Computed values

hafnium dioxide (P3̄m1), 2D sheet, 1-layer slab
functional: HSE06@PBE
calculated electronic band gap: 6.72 eV
lab value: bulk HfO2 (phase not stated): band gap 5.8 eV (approximate)

Ga5Al2PAs6 (Cm), Sb substituting for As (site 5 of 6), 1 in 18
functional: DFT-PBEsol
remark: doubtful
ΔE_sub: 0.61 eV

Hf₂ZrSi₃N₈ (P1), neutral vacancy on the N sublattice (V_N) (site 8 of 8), 28-site supercell, all Δμ = 0 relative to the elemental phases
functional: DFT-PBE
remark: doubtful: it includes the strain energy of another functional's geometry
E_form: 2.97 eV

AlBAs2 (R3m), Zn substituting for B, 1 in 7
functional: PET-OMAD-S (machine-learned potential)
ΔE_sub: -1.15 eV